Computed values

| compound | functional | remark | thermodynamic threshold (T = 0 K) [eV] |
|---|---|---|---|
| F⁻ + BH₂⁺ ion-pair channel of gas-phase BH₂F under electron impact | CCSD(T)//ωB97X-D3(BJ) | not checked against measurements | 12.14 |
| dissociative electron capture by gaseous Pt(CO)₂(PH₃) to form the Pt(CO)₂⁻ anion and neutral PH₃ | ωB97M-V//ωB97X-D3(BJ) | not checked against measurements | 0.07 |